First-principles data

## bare (111)-oriented iridium surface, surface Ir atom (bonded to 9 Ir, and to N of the adsorbate; 0.2 Å above the adsorbate-free surface's top heavy atom; one of 2 alike) beside intact adsorbed Zr(NEtMe)4, adsorption density 0.63 nm⁻²
r²SCAN ΔSCF on r²SCAN+rVV10 geometries results
remark: its lab check passed, but had no case like this
core-level Ir 4f7/2 binding energy (from the Fermi level, calibrated to one measured line): 60.69 eV
core-level Ir 4f7/2 binding-energy shift (relative to the substrate's own line): -0.11 eV
initial-state part of the Ir 4f7/2 shift (relative to the substrate's own line): -0.24 eV
final-state (screening) part of the Ir 4f7/2 shift (relative to the substrate's own line): 0.13 eV